Simulation summary

theta-Al2O3, (N_O + F_O) complex, charge +1, spin 1/2, on the O site with 3 Al at a mean 1.83 Å and the O site with 3 Al at a mean 1.79 Å, about C1 symmetry, nucleus: O with 3 Al at 1.73 to 1.90 Å, 2.84 Å from the atom with the most spin by r2SCAN on HSE06 geometries (remark: in a test radical the isotropic part was over 25% off the all-electron value) → isotropic ¹⁷O hyperfine coupling a -7.03 MHz, axial ¹⁷O hyperfine coupling b (A∥ = a + 2b) -5.08 MHz
Ru/o-Hf0.5Zr0.5O2/Ru stack in short circuit ((111)-oriented Pca2_1 film, (0001)-oriented metal), 6 cation planes thick, ordered alloy, hcp Ru strained to fit the film, abrupt single-domain model, polarization counted from cubic fluorite, with Ge in place of all the outermost cations at its top interface, polarized toward the top interface by r2SCAN+rVV10 (remark: not checked against measurements; the film became distorted at an interface) → out-of-plane polarization in the film's middle as a share of the bulk's 113 %
amorphous SiO2 with 2.1 OSiMe3 and 2.1 OH per nm², one impact of a neutral 50 eV Ar atom, incident along the normal, aimed at a point 0.1 Å from the highest Si atom, on a line that passes 1.55 Å from H 1.8 Å above the top and 1.67 Å from H 1.9 Å above the top, slab at 0 K by r2SCAN molecular dynamics (remark: not checked against measurements; a longer run might end differently; one trajectory, not a mean; a learned potential made the glass) → number of the slab's bonds left broken (between the atoms that remain, after relaxing) 7, number of new bonds in the slab (between the atoms that remain, after relaxing) 6
interstitial H in amorphous In-Ga-Zn oxide (In:Ga:Zn = 1:3:2), 168-atom sample no. 1 by r2SCAN + transition-state theory (remark: a learned potential made the glass; the activation energy is too high, to judge by measurements) → log10 of the diffusivity's Arrhenius prefactor in cm²/s (charge +1, 100 to 400 °C) -1.5
aqueous cleavage of the Si-O bond of Si(CH=CH2)(CH3)2-OSiH3 (a cluster model of a silylated oxide or low-k film) by HF2⁻, 3 further explicit waters, etchant at 1 mol/L, associative path by ωB97M-V/SMD//B3LYP-D4 (remark: this method missed its lab check) → gas-phase electronic part of the Gibbs energy barrier at 25 °C -21.5 kJ/mol, continuum solvation part of the Gibbs energy barrier at 25 °C 37.5 kJ/mol, zero-point part of the Gibbs energy barrier at 25 °C 5.9 kJ/mol, thermal enthalpy part of the Gibbs energy barrier at 25 °C 0.4 kJ/mol, entropic (-TΔS) part of the Gibbs energy barrier at 25 °C 53.1 kJ/mol
an extra Zn atom in amorphous Ta4N, relaxed from the largest voids, mean over sites by PBEsol on r2SCAN geometries (remark: the same calculation in r2SCAN missed its lab check; a learned potential made the glass; single hops understate the barrier to diffusion) → barrier of the easiest single hop 2.39 eV, solution energy at the easiest hop's saddle (against bulk Zn) 2.17 eV
gaseous SnH2Ph, name: dihydrido(phenyl)tin by binary-encounter-Bethe (BEB) theory on G0W0 levels//ωB97X-D3(BJ) (remark: not checked against measurements) → electron-impact ionization rate coefficient (Maxwellian electrons, kT = 2 eV) 9.8e-16 m³/s, electron-impact ionization rate coefficient (Maxwellian electrons, kT = 3 eV) 6.3e-15 m³/s, electron-impact ionization rate coefficient (Maxwellian electrons, kT = 5 eV) 3.4e-14 m³/s, electron-impact ionization rate coefficient (Maxwellian electrons, kT = 10 eV) 1.6e-13 m³/s
interfacial diffusion of Ni at the Cu(111)/β-Si3N4(0001) coincidence interface, matched at 9:1 surface cells, rotated by 0°, Si3N4 strained by -0.3% and -0.3% by r2SCAN (remark: this method missed its lab check; an idealized interface) → energy of the substitutional Ni above the most stable state of Ni there 0.00 eV, energy of the pair of substitutional Ni and a vacancy on Cu sites above the most stable state of Ni there 0.80 eV, energy of the Ni interstitial or interstitialcy above the most stable state of Ni there 0.54 eV
pristine Ru(0001), band of the rock of CH3 bonded to three Ru (the lower in wavenumber of 2 such; one mode per cell) at the reacting site after the step InMe3 → InMe2* + Me*, 1.0 nm² cell by r2SCAN+rVV10 (remark: such values missed their lab check in r2SCAN+rVV10; the product may have lower forms) → harmonic wavenumber 431 cm-1, harmonic wavenumber with D in place of H 325 cm-1
amorphous In-Ga oxide (In:Ga = 3:1), O atom (bonded to 1 In and 2 Ga; 3.76 Å from the defect) at interstitial H (charge -1; as a hydroxyl; nearest metals In at 2.5 Å, Ga at 2.7 Å, In at 2.8 Å, In at 2.8 Å and In at 3.1 Å) by r2SCAN (remark: such values missed their lab check; a learned potential made the glass; metals trap two of the electrons, and in HSE06 such forms are almost never as stable as charge +1) → quadrupole coupling C_Q of ¹⁷O 4.60 MHz, field-gradient asymmetry η 0.20
InSb-I, Re_In by DD-RSH-CAM → distance from the Re atom to its nearest neighbour, Sb (charge +1) 2.65 Å, displacement of the Re atom from the lattice site (charge +1) 0.01 Å, distance from the Re atom to its nearest neighbour, Sb (charge 0) 2.59 Å, displacement of the Re atom from the lattice site (charge 0) 0.06 Å
SiH2CH3 adsorbed at 4.8 CH3 nm⁻² precoverage on the Si-terminated tetragonal WSi2(112) surface, 1.24 nm² cell by rev-vdW-DF2 (remark: the surface itself rearranges) → net Bader charge on the adsorbate -0.34 e, work function change on adsorption -0.05 eV, highest harmonic wavenumber of the adsorbate 3029 cm-1
a Si vacancy near the interface of HfO2/SiO2 on Si(001), 4.4 Å into the Si from interface 1, the upper (001) face of Si against SiO2, at a site bonded to 4 Si by HSE06 (remark: one site in one model; the defect moves or rebonds away from this site; a nearby site is lower; a lower state of another sort isn't counted; not converged with the cell's size; a broken-symmetry spin state; this method missed its lab check; includes rebonding) → mass-weighted displacement ΔQ between the charge states (+2/0) 18.7 amu^½ Å
gas-phase ion-pair formation e⁻ + P(OH)(OiPr)2 → P(OiPr)2⁺ + OH⁻ + e⁻ by PBE0-D3(BJ)//ωB97X-D3(BJ) (remark: not checked against measurements) → thermochemical threshold energy at 0 K 8.83 eV
HfO2(-111) (monoclinic, hydroxylated, 2.3 terminal OH nm⁻² + 2.3 bridging OH nm⁻²), surface O atom (bonded to 2 H and Hf; 0.2 Å above the adsorbate-free surface's top heavy atom) beside intact adsorbed Co(CO)3(NO), coverage 0.76 per nm² by r2SCAN on r2SCAN+rVV10 geometries (remark: a bond of the surface opens) → Bader charge of O (ground state) -1.29 e, Bader charge of O (with the core hole, counting its charge) -1.05 e
Mn substituting for Si at the coincidence interface of C54 TiSi2(001) with Ru(0001), one solute atom per 0.79 nm², matched at 1:3 surface cells, rotated by 29.9°, Ru strained by 2% and 1.4%, with a the shortest axis and c the longest by r2SCAN (remark: not checked against measurements; an idealized interface, with no sites tried inside the Ru) → segregation energy from a substitutional site in bulk TiSi2 (negative if bound) (most stable site) -0.71 eV
NbAs (I41md), freestanding 0.68-nm-thick (112)-oriented thin film, 6 atomic layers, unlike faces with the top one Nb-terminated, with 3.2 H atoms/nm² adsorbed in an ordered layer on the top face by RPBE on rescaled r2SCAN geometries (remark: this method missed its lab check on elements' work functions) → work function (mean of the top and bottom faces) 4.14 eV
otherwise clean GaAs(001)-c(4×4)α, reaction CH3* + H* → CH4(g) (recombinative desorption) at the two atoms of one dimer (Ga-CH3 and As-H), the dimer is the middle one of its block, 1.28 nm² cell by r2SCAN+rVV10 (remark: this method missed its lab check on barriers; the surface rearranged as it relaxed) → activation barrier 1.49 eV, reverse barrier (from the adsorbed products) 1.88 eV
an intermediate of the gas-phase insertion WO2Cl2 + GeH2 → WO2(GeH2Cl)Cl, singlet, with both the old and the new bonds by PBE0-D3(BJ)//ωB97X-D3(BJ) (remark: not checked against measurements) → enthalpy at 298 K relative to the separated reactants -137.2 kJ/mol
RuSi (Pm-3m), Pd_Ru, rich limits set by the pure elements or spontaneous vacancies, ignoring other compounds by optB86b-vdW on r2SCAN geometries (remark: not checked against measurements; may not be converged with the cell's size) → solution energy (Ru-rich, Pd from bulk Pd) 0.84 eV, solution energy (Si-rich, Pd from bulk Pd) 0.24 eV
c-boron nitride, copper dopant on a boron site, charge -1, spin 1/2, about Cs symmetry, nucleus: B with 4 N at 1.51 to 1.59 Å, 2.57 Å from the atom with the most spin, mean of 2 alike by r2SCAN on HSE06 geometries (remark: in a test radical the isotropic part was over 25% off the all-electron value) → isotropic ¹¹B hyperfine coupling a -3.70 MHz, axial ¹¹B hyperfine coupling b (A∥ = a + 2b) 0.97 MHz
bare Cu(111) surface, C atom (in C8H13Pt; bonded to 3 C and Pt) of the adsorbed product of the step Pt(MeCp)Me3 → Pt(MeCp)Me2* + Me*, coverage 1.14 per nm² by PBEsol ΔSCF on r2SCAN+rVV10 geometries (remark: its lab check passed, but had no case like this; the product may have lower forms) → core-level C 1s binding energy (from the Fermi level, calibrated to one measured line) 285.04 eV
aqueous-phase [RuO2(H2PO4)(OH)(H2O)], trigonal bipyramidal, singlet, ligand bound by 1 phosphoryl O, protonated at phosphoryl O ×2; ligand, in any protonation state: phosphate by B3LYP-D4/C-PCM with no outer waters (remark: a closed shell was kept, though an open one is lower) → O-H bond length of the most positive H 0.975 Å, zero-point energy 223.3 kJ/mol, coordination number of Ru 5
amorphous In-Zn mixed oxide with a molar In-to-Zn ratio of 1:3, In atom (bonded to 5 O; 2.84 Å from the defect) at interstitial H (charge +1; as a hydroxyl; nearest metals Zn at 2.3 Å, Zn at 2.5 Å, In at 2.8 Å, In at 2.8 Å and In at 3.0 Å) by HSE06 on r2SCAN geometries (remark: such values missed their lab check, which had only other elements; a learned potential made the glass; includes a lasting rearrangement of the glass; the sign means little, as η is near 1) → quadrupole coupling C_Q of ¹¹⁵In 199 MHz